Computed values

With AM05, we obtain for Sn substituting for Al (site 1 of 2) in TiNbAl2 (I-4m2) (1 in 18) (remark: doubtful: it includes the strain energy of another functional's geometry) a ΔE_sub of 0.19 eV.